Simulation summary

H at an interstitial site in amorphous Ga-Zn oxide (Ga:Zn = 1:5 at. ratio), N = 150 atoms, sample 6 by DD-PBE0 + transition-state theory with r²SCAN prefactors (remark: a learned potential made the glass; the activation energy is too high, to judge by measurements) → log D (base 10, D in cm²/s) for the +1 charge state at 100 °C -20.6, log D (base 10, D in cm²/s) for the +1 charge state at 200 °C -16.6, log D (base 10, D in cm²/s) for the +1 charge state at 300 °C -14.0, log D (base 10, D in cm²/s) for the +1 charge state at 400 °C -12.1
interstitial H in amorphous In-Zn oxide (In:Zn = 5:1), 174-atom sample no. 6 by HISS + transition-state theory with r²SCAN prefactors (remark: a learned potential made the glass; the activation energy is too high, to judge by measurements; the highest saddle's energy is only estimated) → log D (base 10, D in cm²/s) for the +1 charge state at 100 °C -18.5, log D (base 10, D in cm²/s) for the +1 charge state at 200 °C -14.9, log D (base 10, D in cm²/s) for the +1 charge state at 300 °C -12.4, log D (base 10, D in cm²/s) for the +1 charge state at 400 °C -10.7
oxygen vacancy in amorphous mixed Ga–Zn oxide, metal ratio Ga:Zn = 1:1, average over samples by HISS + transition-state theory with r²SCAN prefactors (remark: a learned potential made the glass; not checked against measurements) → log₁₀(D / cm² s⁻¹) at 100 °C for E$_F$ = E$_{CBM}$, including trapping at q = 0 -37.5, log₁₀(D / cm² s⁻¹) at 200 °C for E$_F$ = E$_{CBM}$, including trapping at q = 0 -29.6, log₁₀(D / cm² s⁻¹) at 300 °C for E$_F$ = E$_{CBM}$, including trapping at q = 0 -24.5, log₁₀(D / cm² s⁻¹) at 400 °C for E$_F$ = E$_{CBM}$, including trapping at q = 0 -20.9
hydrogen interstitial defect in amorphous In-Ga-Zn oxide of metal composition In:Ga:Zn = 2:1:3, N = 162 atoms, sample 7 by HSE06 + transition-state theory with r²SCAN prefactors (remark: a learned potential made the glass; the activation energy is too high, to judge by measurements) → log₁₀(D / cm² s⁻¹) at 100 °C for E$_F$ = E$_{CBM}$, including trapping at q = -1 -18.1, log₁₀(D / cm² s⁻¹) at 200 °C for E$_F$ = E$_{CBM}$, including trapping at q = -1 -14.6, log₁₀(D / cm² s⁻¹) at 300 °C for E$_F$ = E$_{CBM}$, including trapping at q = -1 -12.3, log₁₀(D / cm² s⁻¹) at 400 °C for E$_F$ = E$_{CBM}$, including trapping at q = -1 -10.7
oxygen vacancy in low-density amorphous InGaZnO$_4$ (5.53 g/cm³), N = 168 atoms, sample 3 by HISS + transition-state theory with r²SCAN prefactors (remark: a learned potential made the glass; not checked against measurements; corrected for the glass's own relaxation) → log D (base 10, D in cm²/s) for the +2 charge state at 100 °C -20.2, log D (base 10, D in cm²/s) for the +2 charge state at 200 °C -15.7, log D (base 10, D in cm²/s) for the +2 charge state at 300 °C -12.9, log D (base 10, D in cm²/s) for the +2 charge state at 400 °C -11.1
V_O in amorphous In-Ga-Zn-O (In:Ga:Zn = 2:1:2 at. ratio), N = 161 atoms, sample 5 by r²SCAN + transition-state theory (remark: a learned potential made the glass; not checked against measurements; corrected for the glass's own relaxation) → log₁₀(D / cm² s⁻¹) at 100 °C for E$_F$ = E$_{CBM}$, including trapping at q = 0 -23.2, log₁₀(D / cm² s⁻¹) at 200 °C for E$_F$ = E$_{CBM}$, including trapping at q = 0 -18.9, log₁₀(D / cm² s⁻¹) at 300 °C for E$_F$ = E$_{CBM}$, including trapping at q = 0 -16.2, log₁₀(D / cm² s⁻¹) at 400 °C for E$_F$ = E$_{CBM}$, including trapping at q = 0 -14.2
hydrogen interstitial defect in amorphous In-Ga-Zn oxide of metal composition In:Ga:Zn = 3:1:2, N = 168 atoms, sample 6 by HISS + transition-state theory with r²SCAN prefactors (remark: a learned potential made the glass; the activation energy is too high, to judge by measurements; the highest saddle's energy is only estimated; corrected for the glass's own relaxation) → log D (base 10, D in cm²/s) for the +1 charge state at 100 °C -17.1, log D (base 10, D in cm²/s) for the +1 charge state at 200 °C -13.8, log D (base 10, D in cm²/s) for the +1 charge state at 300 °C -11.7, log D (base 10, D in cm²/s) for the +1 charge state at 400 °C -10.2
hydrogen interstitial defect in amorphous In-Ga-Zn oxide of metal composition In:Ga:Zn = 1:3:6, N = 154 atoms, sample 4 by HSE06 (relaxed in HSE06) + transition-state theory with r²SCAN prefactors (remark: a learned potential made the glass; the activation energy is too high, to judge by measurements) → log₁₀(D / cm² s⁻¹) at 100 °C for E$_F$ = E$_{CBM}$, including trapping at q = -1 -19.6, log₁₀(D / cm² s⁻¹) at 200 °C for E$_F$ = E$_{CBM}$, including trapping at q = -1 -15.5, log₁₀(D / cm² s⁻¹) at 300 °C for E$_F$ = E$_{CBM}$, including trapping at q = -1 -12.8, log₁₀(D / cm² s⁻¹) at 400 °C for E$_F$ = E$_{CBM}$, including trapping at q = -1 -10.9
oxygen vacancy in amorphous mixed In–Ga oxide, metal ratio In:Ga = 1:5, N = 180 atoms, sample 3 by r²SCAN + transition-state theory (remark: a learned potential made the glass; not checked against measurements; corrected for the glass's own relaxation) → log₁₀(D / cm² s⁻¹) at 100 °C for E$_F$ = E$_{CBM}$, including trapping at q = 0 -23.2, log₁₀(D / cm² s⁻¹) at 200 °C for E$_F$ = E$_{CBM}$, including trapping at q = 0 -18.8, log₁₀(D / cm² s⁻¹) at 300 °C for E$_F$ = E$_{CBM}$, including trapping at q = 0 -15.9, log₁₀(D / cm² s⁻¹) at 400 °C for E$_F$ = E$_{CBM}$, including trapping at q = 0 -13.9
an O vacancy in amorphous In-Ga-Zn oxide (In:Ga:Zn = 1:3:2), mean over samples by r²SCAN + transition-state theory (remark: a learned potential made the glass; not checked against measurements) → log D (base 10, D in cm²/s) for the +2 charge state at 100 °C -21.8, log D (base 10, D in cm²/s) for the +2 charge state at 200 °C -17.6, log D (base 10, D in cm²/s) for the +2 charge state at 300 °C -14.8, log D (base 10, D in cm²/s) for the +2 charge state at 400 °C -12.8
an O vacancy in amorphous Ga2O3, mean over samples by DD-PBE0 + transition-state theory with r²SCAN prefactors (remark: a learned potential made the glass; not checked against measurements) → log D (base 10, D in cm²/s) for the +2 charge state at 100 °C -25.1, log D (base 10, D in cm²/s) for the +2 charge state at 200 °C -20.0, log D (base 10, D in cm²/s) for the +2 charge state at 300 °C -16.7, log D (base 10, D in cm²/s) for the +2 charge state at 400 °C -14.4
hydrogen interstitial defect in amorphous In-Ga-Zn oxide of metal composition In:Ga:Zn = 10:1:1, N = 177 atoms, sample 3 by HSE06 (relaxed in HSE06) + transition-state theory with r²SCAN prefactors (remark: a learned potential made the glass; the activation energy is too high, to judge by measurements) → log D (base 10, D in cm²/s) for the +1 charge state at 100 °C -18.0, log D (base 10, D in cm²/s) for the +1 charge state at 200 °C -14.4, log D (base 10, D in cm²/s) for the +1 charge state at 300 °C -12.1, log D (base 10, D in cm²/s) for the +1 charge state at 400 °C -10.5